LAK on r2SCAN geometries predicts that an O atom (bonded to 1 In and 3 Zn; 3.94 Å from the defect) at interstitial H (charge +1; as a hydroxyl; nearest metals Zn at 2.4 Å, In at 2.5 Å, Zn at 2.6 Å, In at 2.6 Å and In at 2.7 Å) in amorphous oxide of In and Zn in the atomic ratio 1:1 (remark: such values missed their lab check; a learned potential made the glass) has a ¹⁷O quadrupolar coupling constant C_Q of -3.43 MHz.

transition-state theory on ωB97M-V//r2SCAN+rVV10 predicts that the reaction O-H* + HfCl4 → O-HfCl3* + HCl at a full inhibitor layer of bis(dimethylamino)dimethylsilane (bound by SiMe2(NMe2)2 + H* → SiC4H12N* + C2H7N; 1.7 per nm²), less one molecule per cell, on a-HfO2 with an OH site density of 6.7 sites/nm² (1.19 nm² cell, gas at 10 Pa) (remark: not checked against measurements; from a constrained structure, not a true saddle; one patch of a glass that a learned potential made; the true top may be higher; with estimated vibrations) has a log10 of the net turnover frequency in s⁻¹ at 150 °C, neglecting competing reactions of 1.2, a log10 of the net turnover frequency in s⁻¹ at 250 °C, neglecting competing reactions of 3.4 and a log10 of the net turnover frequency in s⁻¹ at 350 °C, neglecting competing reactions of 4.0.